With DFT (r2SCAN), we obtain for interstitial silver in NbC (space group Fm-3m) (remark: not checked against measurements; it pushes an atom of C off its site) an E_sol(Ag) vs. bulk Ag of 8.97 eV.
With optB86b-vdW on r2SCAN geometries, we obtain for Sn on Ta's site in TaN (space group P-6m2) (rich limits set by the pure elements or spontaneous vacancies, ignoring other compounds) (remark: not checked against measurements) a solution energy of Sn under Ta-rich conditions, relative to bulk Sn of 5.16 eV and a solution energy of Sn under N-rich conditions, relative to bulk Sn of 2.50 eV.